Simulation summary

Q: What does r²SCAN give for NbCo2Pd (P4/mmm)?
A: The site moments (Nb) is -0.40 μB and the site moments (Co) is 0.84 μB.

Q: What does r²SCAN give for CoFe2Se4 (Cm)?
A: The site moments (Co) is 1.29 μB.

Q: What does r²SCAN give for Ru3Nb2Zr (No. 123)?
A: The site moments (Zr) is -0.04 μB.

Task: estimate the r²SCAN result for ScMnCu4In2 (P4/mmm).
Answer: site moments (Mn) 4.01 μB

Q: What does r²SCAN give for AlEuF5 (No. 71)?
A: The site moments (Eu) is 6.74 μB.

Q: What does r²SCAN+U give for Co2Pd2O7 (Fd-3m)?
A: The site moments (Co) is 2.36 μB and the site moments (Pd) is -0.04 μB.

Task: estimate the r²SCAN result for GaCo4Mn2Ge (No. 166).
Answer: site moments (Mn) 3.05 μB, site moments (Ga) -0.08 μB and site moments (Ge) -0.05 μB

Task: estimate the r²SCAN result for Hf3V8Mo (R3m).
Answer: site moments (Mo) -0.05 μB

Q: What does r²SCAN give for Sn2La5Ge (No. 55)?
A: The site moments (Sn) is -0.06 μB and the site moments (Ge) is -0.08 μB.

Q: What does r²SCAN+U give for Co2NiNaF8 (No. 65)?
A: The site moments (Ni) is -1.73 μB and the site moments (Co) is 2.89 μB.

Q: What does r²SCAN give for Zn5Cu4Fe (No. 123)?
A: The site moments (Fe) is 2.82 μB.

Q: What does r²SCAN give for PdCrAs (No. 189)?
A: The site moments (Cr) is 3.05 μB and the site moments (Pd) is -0.06 μB.

Q: What does r²SCAN+rVV10 give for PuNa2KCl6 (No. 146)?
A: The site moments (Pu) is 4.71 μB.

Task: estimate the r²SCAN result for UMn2Na3S6 (No. 12).
Answer: site moments (U) 1.20 μB

Task: estimate the r²SCAN result for V2ZnSe4 (No. 141).
Answer: site moments (V) 1.92 μB and site moments (Se) -0.09 μB

Q: What does r²SCAN give for Mo3MnB3 (Cmcm)?
A: The site moments (Mn) is 2.08 μB.